Calculated properties

formula & symmetry & theory & B0 [GPa] \\
\hline
AlIrW & F-43m, #216 & r²SCAN & 227 \\
Ti2NiS4 & C2/m, #12 & r²SCAN & 79 \\